Simulation summary

| Compound | Symmetry | Case | Functional | Remark | ω_max(Γ) [cm^-1] |
|---|---|---|---|---|---|
| chalcopyrite AIS | I-42d | strained +3% in shear between [100] and [001] | CHGNet 0.3.0 (machine-learned potential) | without LO-TO splitting | 237 |
| potassium hexachlorotitanate(IV) | P-3m1 | - | r²SCAN | without LO-TO splitting | 329 |
| RbSrH2F | P4/mmm | - | PET-MAD-S 1.6 (machine-learned potential) | without LO-TO splitting | 1131 |
| LaIr2P2 | I4/mmm | at a pressure of 6 GPa | r²SCAN | without LO-TO splitting | 420 |
| ScPdGa | P-6m2 | - | HSE | without LO-TO splitting | 228 |
| Ti2ZnGa | P4/mmm | - | PET-MAD-S 1.6 (machine-learned potential) | without LO-TO splitting | 316 |
| SnGePb | P3m1 | - | LDA | without LO-TO splitting | 217 |
| BaSrCu | I4mm | - | PET-MAD-S 1.6 (machine-learned potential) | without LO-TO splitting | 111 |
| TiAlO3 | R-3 | biaxially strained by +0.5% in the (0001) plane | GGA-PBEsol | without LO-TO splitting | 708 |
| Pd2CuSn4 | R-3m | at 1 GPa | r²SCAN | without LO-TO splitting | 219 |
| rubidium niobate | R3m | cell parameters taken from KNbO3 | GGA-PBEsol | without LO-TO splitting | 555 |
| Sn3GeSi6 | R3m | strained +2.25% in shear between [0001] and [11-20] | r²SCAN | without LO-TO splitting | 464 |
| Sc3Zr | P4/mmm | - | GGA-PBEsol | without LO-TO splitting | 190 |
| alpha′-Ag3In | Pm-3m | +1% uniaxial strain along [111], other dimensions held | HSE | without LO-TO splitting | 141 |
| TaAu | P4/mmm | cell parameters taken from TaPt | HSE | without LO-TO splitting | 180 |
| NbSn3S7Se | P3m1 | - | r²SCAN+rVV10 | without LO-TO splitting | 370 |
| Pb6SSe5 | C2/m | biaxially strained by +1% in the (100) plane | GFN1-xTB (tight binding) | without LO-TO splitting | 234 |
| β-zirconium monosilicide | - | +2.4% [010] uniaxial strain, lateral dimensions fixed | HISS | without LO-TO splitting | 402 |
| AlBAsSb | R3m | - | GGA-PBEsol | without LO-TO splitting | 538 |
| D022 TaNi3 | I4/mmm | -3.6% biaxial strain in (001), no Poisson relaxation | PET-OMat-S (machine-learned potential) | without LO-TO splitting | 289 |
| Ba2PtO4 | Pbam | - | r²SCAN | without LO-TO splitting | 567 |
| NiZn2Si | I4/mmm | - | HSE | without LO-TO splitting | 288 |
| Pb2O3 | P21/c | at 16 GPa | GGA-PBEsol | without LO-TO splitting | 630 |
| CsK2Br3 | Immm | - | r²SCAN | without LO-TO splitting | 120 |
| Al3P2As | C222 | at 3 GPa | GGA-PBEsol | without LO-TO splitting | 451 |
| KGaGeS4 | I-4 | - | vdW-DF2 | without LO-TO splitting | 342 |
| Mo4AlSiN2 | P-6m2 | - | GGA-PBEsol | without LO-TO splitting | 615 |
| NaCuHgGeSSe3 | P1 | - | r²SCAN | without LO-TO splitting | 353 |
| CoPt2Ni | P2/m | +2.4% biaxial strain in (001), no Poisson relaxation | EAM (force field) | without LO-TO splitting | 229 |
| TaCuGe | P63/mmc | on the lattice of ZrCuGe | HISS | without LO-TO splitting | 252 |
| Mg4IrCu | I422 | at a pressure of 10 GPa | HISS | without LO-TO splitting | 355 |
| Sr4GeS5 | I4 | at a pressure of 2 GPa | HSE | without LO-TO splitting | 273 |